Calculated properties

Co2PtNi3 (C2/m), neutral Pt-on-Co antisite (next to 6 Co and 6 Ni), 36-atom cell, from the pure elements
functional: r2SCAN meta-GGA
remark: doubtful: it includes the strain energy of another functional's geometry
formation energy E_f: -0.22 eV

HfZrPtTe6 (P3m1, trigonal), neutral tellurium vacancy (V(Te)) (site 3 of 6), 36-atom cell, from the pure elements
functional: rVV10
formation energy E_f: 3.21 eV

TaSn3S2Se6 (P3m1, trigonal), neutral selenium vacancy (V(Se)) (site 1 of 6), 48-atom cell, from the pure elements
functional: r²SCAN+D3(BJ)
formation energy E_f: 2.00 eV

FeCo2PdNi4 (P-4m2, tetragonal), neutral nickel vacancy (V(Ni)) (next to 4 Co, 2 Fe, 4 Ni and 2 Pd), 32-atom cell, from the pure elements
functional: r2SCAN meta-GGA
formation energy E_f: 1.49 eV

Mg5Zn2In (Fmmm, orthorhombic), neutral oxygen in an interstitial position (O(i)), 32-atom cell, from the pure elements
functional: MS1
remark: doubtful: it includes the strain energy of another functional's geometry
formation energy E_f: -4.16 eV

GeSi6C (Amm2, orthorhombic), neutral silicon vacancy (V(Si)) (next to 1 C), 64-atom cell, from the pure elements
functional: PET-OMat-S (machine-learned potential)
formation energy E_f: 1.86 eV

Ge6STe5 (P1), neutral Ge vacancy (site 6 of 6), 24-atom cell, from the pure elements
functional: PET-OMat-S (machine-learned potential)
formation energy E_f: 0.34 eV

La8Si5As (I-4, tetragonal), neutral antisite arsenic on the silicon sublattice (As(Si)) (site 1 of 2), 28-atom cell, from the pure elements
functional: DFT (PBEsol)
formation energy E_f: -1.67 eV